PBEsol gives gallium at the coincidence-lattice interface between the (110) face of Mo and the (0001) face of Ru (interfacial solute density of one atom per 1.05 nm², 15:16 surface cells in coincidence at 24.7°, ruthenium layer strained by 3% and 0.9%) (remark: not checked against measurements; an idealized interface, with no sites tried inside the Ru) a minimum segregation energy over all sites, relative to a substitutional site in bulk Mo (negative if bound) of -0.43 eV.